Computed values

Task: estimate the r²SCAN result for LiZn$_{2}$GaS$_{4}$ (I$\bar{4}$2m, no. 121) (-2.4% biaxial strain in the (100) plane).
Answer: V/N 19.2 Å^3/atom